Calculated properties

Sb3Te (Cmcm) by r2SCAN+rVV10 => Bader volume averaged over Sb sites 30.2 Å^3, Bader volume averaged over Te sites 31.9 Å^3
K2Ac2Zr3O10 (I4/mmm) by r2SCAN meta-GGA => number of 3p electrons per potassium atom in filled states 6.0, band center ε_3p − E_VBM of occupied K states -11.72 eV, number of 6d electrons per actinium atom in filled states 1.0, band center ε_6d − E_VBM of occupied Ac states -2.42 eV, number of 5f electrons per actinium atom in filled states 0.4, band center ε_5f − E_VBM of occupied Ac states -1.89 eV
Sr3Rh2Zn2 (Pbcm) by r2SCAN meta-GGA => N_4d(E_F) of Sr in states/(eV·Sr atom) 0.40, N_4d(E_F) of Rh in states/(eV·Rh atom) 0.39, N_3d(E_F) of Zn in states/(eV·Zn atom) 0.009
CuAu6Zn5 (Cmmm) by r2SCAN meta-GGA => number of 3d electrons per copper atom in filled states 9.8, barycentre of the filled part of the Cu 3d band referenced to the Fermi energy -2.60 eV, number of 5d electrons per gold atom in filled states 9.8, barycentre of the filled part of the Au 5d band referenced to the Fermi energy -5.08 eV, number of 3d electrons per zinc atom in filled states 10, barycentre of the filled part of the Zn 3d band referenced to the Fermi energy -7.88 eV
Tl2AgF7 (Cmmm) by r2SCAN meta-GGA => hole effective mass along the c axis 29 m_e, hole effective mass along [010] 42 m_e
BaNb2O6 (Pbam) by r2SCAN meta-GGA => electron effective mass along the c axis 0.51 m_e, effective electron mass in the b direction 2.9 m_e, electron effective mass along a 4.5 m_e
Gd2H2ICl3 (P3m1) by r2SCAN+rVV10 => splitting between the top valence band and the next same-spin band 0.00 eV
Ti5Fe4Pt (P4/mmm) by r2SCAN meta-GGA => formation energy per atom -0.4 eV per atom
RbNa2NpI6 (R3) by r2SCAN+rVV10 => saturation magnetization 0.11 T
CaMg14NiO16 (Pmmm) by r2SCAN+U => bulk modulus K 163 GPa
BaSnGe (P6_3/mmc) by r2SCAN meta-GGA => Bader volume averaged over Ba sites 30.0 Å^3, Bader volume averaged over Sn sites 34.9 Å^3, Bader volume averaged over Ge sites 30.8 Å^3
Nb10Ga6C (P-31m) by r2SCAN meta-GGA => intensity reflection coefficient at 450 nm 51 %, intensity reflection coefficient at 550 nm 55 %, intensity reflection coefficient at 633 nm 58 %, intensity reflection coefficient at 650 nm 58 %